When Al(CH<sub>3</sub>)<sub>2</sub>F on the Al-terminated (110) surface of D0₂₃ ZrAl<sub>3</sub> is calculated with rev-vdW-DF2 (remark: some starts fell apart, so it may be short-lived), the shortest Al-Al bond length at the adsorbate/surface interface is 2.62 angstrom, the shortest Al–Zr bond length between adsorbate and surface is 2.96 angstrom, the shortest C–Al bond length between adsorbate and surface is 2.15 angstrom, the shortest F–Al bond length between adsorbate and surface is 1.88 angstrom, the largest Al-C bond length inside the adsorbate is 2.28 angstrom and the d_Al–F of the adsorbed species is 1.88 angstrom. When Al(N(CH3)2)3 adsorbed on Al-terminated RuAl(100) precovered with 14.9 Al per nm² (1.61 nm² of surface per periodic cell) is calculated with rev-vdW-DF2 (remark: the surface itself rearranges; the layer is metastable), the shortest Al-Al bond length at the adsorbate/surface interface is 2.58 angstrom, the shortest N–Al bond length between adsorbate and surface is 1.99 angstrom, the largest Al-N bond length inside the adsorbate is 1.98 angstrom and the largest C-N bond length inside the adsorbate is 1.49 angstrom.